According to DFT-r2SCAN, N_O in a-InGaZnO4 (cooling rate 3 K/ps) (O site, original bond lengths 1.87 Å (Ga), 2.06 Å (Zn), 2.12 Å (In)) (remark: a learned potential made the glass; not checked against measurements, and a related check on crystals missed; the RPA puts such levels lower in energy; one site in one model) has a charge-state transition level (+/-) under the CBM of 0.87 eV.